Computed values

## monoclinic HgPb₂S₂I₂ (space group No. 12)
TM results
remark: doubtful: it includes the strain energy of another functional's geometry
ΔE_f: -0.59 eV atom⁻¹

## rhombohedral Ba₃SbO₆ (space group No. 148), neutral native O interstitial (Oᵢ), 30-atom host supercell, chemical potentials taken from the elemental phases
DFT-r2SCAN results
E_f: -0.11 eV

## tetragonal NbTaTi(100) surface (space group No. 107), t_film = 8.2 Å
DFT-PBEsol results
E_surf: 2.27 J m⁻²

## orthorhombic magnesium aluminate (space group No. 63), substitutional Fe on the Mg site (Fe(Mg)), site fraction 1/6
DFT-PBEsol results
net spin magnetisation per cell: 4 μB
maximum local spin moment: 3.420 μB

## tetragonal SnPt₆Mg (space group No. 123), neutral Mg antisite on the Sn site (Mg(Sn)), 32 atoms/cell
DFT-r2SCAN results
DOS near E_F (about ±0.4 eV): 0.638 states/eV per atom

## triclinic iridium ditelluride(100) surface (space group No. 2), t_film = 9.1 Å
DFT-r2SCAN results
average nearest-neighbor distance: 2.583 Å
film thickness t from the outermost nuclear positions: 8.215 Å
closest atom–atom distance: 2.514 Å

## Sn₂MoHfSe₈, substitutional Bi on the Sn site (Bi(Sn)) in a sheet, site fraction 1/6
MS1 results
remark: doubtful: it includes the strain energy of another functional's geometry
substitution energy E_sub: 0.03 eV

## rhombohedral Zn₄Mg₃S₂Se₅ (space group No. 160)
DFT-HSE06 results
calculated largest eigenvalue gap in the neighborhood of the Fermi level: 2.666 eV
calculated energy gap between occupied and unoccupied states: 2.666 eV

## NiRh₅, (110) film, ≈8-Å-thick layer, film plane {100} in the underlying cubic frame
DFT-PBEsol results
cell length a: 3.768 Å
cell length b: 11.00 Å
average nearest-neighbor distance: 2.552 Å
thickness between the outermost atoms: 5.560 Å

## BaCaZn (space group P4/mmm), (110) surface, 10.9 Å film
r²SCAN+SOC results
remark: doubtful: it includes the strain energy of another functional's geometry
E_surf: 0.44 J m⁻²

## stannite-type CZTSe, substitutional Cr on the Cu site (Cr(Cu)), site fraction 1/8
DFT-r2SCAN results
remark: doubtful: the moment doesn't fit the electron count, so bands are partly filled on this k-mesh
net spin magnetisation per cell: 4.63 μB
maximum local spin moment: 3.834 μB

## LaCu2, (110) film, about 13 Å thick, with Ge for the outermost Cu
vdW-DF-cx results
vacuum work function: 3.37 eV

## cubic RhAgCaH₆ (space group No. 216), substitutional Ir on the Rh site (Ir(Rh)), site fraction 1/4
GW (G0W0@PBEsol) results
calculated largest eigenvalue gap in the neighborhood of the Fermi level: 3.464 eV
calculated energy gap between occupied and unoccupied states: 3.464 eV

## tetragonal In₄YLa₃ (space group No. 123), substitutional Ag on the In site (Ag(In)) (8-fold site), site fraction 1/16
DFT-PBEsol results
substitution energy E_sub: 0.72 eV

## monoclinic Pt₃VS₂Se₆ (space group No. 6)
HSE06+D3(BJ) results
magnetic moment per atom: 0.14 Bohr magnetons per atom

## Hf2Ir2Co2InAl (space group P-4m2)
DFT-r2SCAN results
DOS near E_F (about ±0.4 eV): 0.282 states/eV per atom
spin polarisation in the vicinity of the Fermi level: 79.79 %
maximum local spin moment: 1.325 μB

## rhombohedral AsP₃ (space group No. 160)
optB88-vdW results
DOS near E_F (about ±0.4 eV): 0.172 states/eV per atom

## Y2Pt6Si (space group R-3m), (0001) surface, 11.5 Å film
AM05 results
remark: doubtful: it includes the strain energy of another functional's geometry
E_surf: 1.17 J m⁻²

## tetragonal CrTi₂(101) surface (space group No. 139), t_film = 14.5 Å
r²SCAN+rVV10 results
DOS near E_F (about ±0.2 eV): 1.462 states/eV per atom

## SrTiSb2 (space group R-3m), (11-20) surface, 8.2 Å film
DFT-HSE06 results
calculated direct band gap: 0.531 eV

## monoclinic VAgSrO₄ (space group No. 11), neutral vanadium antisite on the Sr site, 28-atom host supercell, chemical potentials taken from the elemental phases
DFT-HSE06 results
remark: doubtful: it includes the strain energy of another functional's geometry
E_f: 2.94 eV

## orthorhombic Pt₂Co (space group No. 63)
DFT (LDA) results
remark: doubtful: it includes the strain energy of another functional's geometry
ΔE_f: -0.04 eV atom⁻¹

## tetragonal PtMo₂Nb (space group No. 131), substitutional Re on the Mo site (Re(Mo)), site fraction 1/16
optB88-vdW results
DOS near E_F (about ±0.4 eV): 1.085 states/eV per atom

## rhombohedral WNbS₄ (space group No. 160), neutral W antisite on the Nb site (W(Nb)) (site 2 of 2), 36-atom host supercell, chemical potentials taken from the elemental phases
SevenNet-0 (machine-learned potential) results
remark: doubtful: it includes the strain energy of another functional's geometry
E_f: 0.29 eV

## cubic NiPdSb(110) surface (space group No. 216), t_film = 8.3 Å
DFT-r2SCAN results
vacuum work function: 4.81 eV

## tetragonal Ga₅MoSc₂ (space group No. 107)
DFT-PBEsol results
DOS near E_F (about ±0.4 eV): 0.431 states/eV per atom

## orthorhombic Al₆Ni₃Co₂Ru (space group No. 25), neutral Ni vacancy defect (Vac(Ni)) (next to 8 Al, 5 Ni and 1 Ru), 24 atoms/cell
DFT-HSE06 results
remark: doubtful
net spin magnetisation per cell: 3.389 μB
maximum local spin moment: 1.293 μB

## monoclinic Al₂FeLiO₆(010) surface (space group No. 12), t_film = 4.2 Å
GW (G0W0@r²SCAN) results
remark: not the ground state
calculated bandgap: 3.59 eV

## monoclinic ordered K₀.₅Na₀.₅RuO₃(001) surface (space group No. 15), t_film = 3.4 Å
DFT-HSE06 results
remark: not the ground state; doubtful: a missing or small moment may come from starting with too little spin, or none
ionization potential (IP): 4.76 eV

## Co4P4Te3Se (space group Pc)
SevenNet-0 (machine-learned potential) results
transverse sound velocity v_t of the polycrystalline aggregate: 2.215 km/s
Θ_D (elastic): 292.9 K

## cubic Rh₃W(111) surface (space group No. 221), t_film = 11.0 Å
DFT-PBEsol results
DOS near E_F (about ±0.2 eV): 0.752 states/eV per atom

## orthorhombic IrLa₃(100) surface (space group No. 62), t_film = 11.0 Å
HSEsol+SOC results
calculated bandgap: 0.00 eV